Computed values

ScAl7N8 (Cm), Ru on Sc's site, an ordered alloy
functional: DD-RSH-CAM
shortest Ru–N bond length, q = 0: 2.00 angstrom
Ru off-site displacement, q = 0: 0.12 angstrom
shortest Ru–N bond length, q = -1: 2.08 angstrom
Ru off-site displacement, q = -1: 0.19 angstrom
shortest Ru–N bond length, q = -2: 2.18 angstrom
Ru off-site displacement, q = -2: 0.30 angstrom

ruthenium (P6₃/mmc), slip by 1/3[21̄1̄0] on the (0001) plane
functional: DFT-r2SCAN
remark: not checked against measurements
unstable stacking fault energy γ_usf with relaxation only normal to the slip plane: 1547 mJ/m²
position of the unstable stacking fault as a fraction of the slip vector (normal relaxation only): 0.5
maximum restoring stress, relaxation along the plane normal only: 22.88 GPa

amorphous InGaZnO₄ cooled from the melt at 3 K/ps, Zn atom (bonded to 4 O; 3.23 Å from the defect) at an O vacancy holding one H (charge -1; as H on metal; the missing O was bonded to 3 In; nearest metals In at 1.6 Å, In at 2.1 Å, In at 2.2 Å, Ga at 2.9 Å and Ga at 3.5 Å)
functional: DFT-r2SCAN
remark: not checked against measurements; a learned potential made the glass; metals trap two of the electrons, and in HSE06 such forms are almost never as stable as charge +1; without the cell's charged background, about 0.2 eV higher per unit of positive charge; with the core hole its sign may differ
Zn 1s binding energy shift in the initial-state approximation, relative to the Zn mean in the pristine film: 0.50 eV
Zn 1s binding energy shift in the initial-state approximation, relative to the same atom without the defect: 0.14 eV

BPSG dielectric containing three boron and two phosphorus atoms per 14 silicon atoms (represented by Si₂₈B₆P₄O₇₅), reaction Si-O + H2O → Si-OH + H-O of one molecule with one Si-O bond, one bond chosen as representative, 1.62 Å long, coordination 4 O at the attacked Si and 2 Si at the leaving O, angle at that O 143°
functional: r2SCAN+rVV10
remark: this method missed its lab check on reaction energies; the glass is a bond-switching model
Gibbs free energy of reaction at 25 °C with each gas at 1 bar: 0.75 eV
Gibbs free energy of reaction at 400 °C with each gas at 1 bar: 1.34 eV
Gibbs free energy of reaction at 900 °C with each gas at 1 bar: 2.09 eV

silicon (P6₃/mmc), substitutional Zr on the Si site at the I3 (T2) (0001) stacking fault, q = 0, with respect to the same defect in the bulk
functional: HSE06 on r2SCAN geometries (VASP)
remark: not checked against measurements
relative energy of the site with local hexagonal stacking at a distance of 1.2 Å from the middle of the fault: 0.514 eV
E_site at d = 2.0 Å from the fault center (cubic layer): -0.013 eV

anatase TiO₂ supercell of 12 formula units with 2 Ti replaced by Al and 1 O vacancy, single stress-free SQS cell, P1, axes as in undistorted anatase, a ≤ b
functional: DFT (LDA)
remark: not checked against measurements; an anion lies between two sites, so this means little; includes local shifts around the defects
polar displacement parallel to a averaged over titanium sites: 0.000 angstrom
average b-axis polar displacement of titanium atoms: 0.007 angstrom
mean polar displacement Δ_Ti along c: 0.031 angstrom
ionic polarisation using formal charges: 8.9 μC cm⁻²

free-standing (110)-cut membrane of rutile-structured TiO₂ (P42/mnm) comprising 4 cationic layers, 2×1 supercell, 2 NH₃ adsorbed on each surface per 38 Å² cell
functional: PBEsol on r2SCAN+rVV10 geometries
remark: not checked against measurements; sensitive to the arrangement of H
absolute value of the vacuum-level discontinuity across the film: 0.00 eV

the reaction H2* → 2 H* on Rh(111) precovered with 7.9 H per nm², 1.01 nm² cell
functional: rev-vdW-DF2
H–H distance at the transition state (breaking bond): 1.17 angstrom
imaginary frequency of the transition state (magnitude, rigid slab): 712 cm-1
net Bader charge of the adsorbate at the transition state: 0.01 e

surface step (CH₃)₃CNH₂* + O* → (CH₃)₃CNH* + OH* on the (110) face of molybdenum
functional: harmonic transition-state theory on RPBE//rev-vdW-DF2
remark: a lower minimum lies just before the saddle
log10 of the forward reaction rate per site in s⁻¹ at unit coverages and 200 °C: 2.4
log10 of the forward reaction rate per site in s⁻¹ at unit coverages and 300 °C: 4.2
log10 of the forward reaction rate per site in s⁻¹ at unit coverages and 400 °C: 5.4

lone zirconium atom on a free-standing one-layer 1H-TaS₂ membrane with one vacant S column (two S atoms missing), at the site where it adsorbs
functional: rev-vdW-DF2
remark: the same calculation in r2SCAN+rVV10 missed its lab check
atom–sheet distance, measured from the sheet's mid-plane: 2.24 angstrom

CH₃C(CH₂)(CH₃)N(a) → CH₃C(CH₂)CH₃(a) + N(a) on the Si-terminated (112) face of the tetragonal polymorph of WSi₂
functional: optB88-vdW//rev-vdW-DF2
remark: not checked against measurements
reaction energy with each species adsorbed separately: 0.07 eV

tin-doped Hf₀.₅Zr₀.₅O₂ in the polar Pca2_1 phase, Sn on 12.5% of cation sites, fully relaxed, one Hf₁₄Zr₁₄Sn₄O₆₄ SQS, uniform shift-across (SA) switching path through Pbcm, O passing through the cation planes
functional: DFT-r2SCAN
remark: not checked against measurements
polarization reversal barrier: 162.4 meV per formula unit
total energy change on polarization reversal with the dopant configuration frozen: 1.1 meV per formula unit
half of the polarisation reversal 2P_s along the c-axis: 74.3 μC cm⁻²